DFT results

Compound  Space group  Method  Lowest ω_opt(Γ) (< 0 if imaginary) [cm^-1]
P2WO8  P-3m1, #164  rVV10  45.86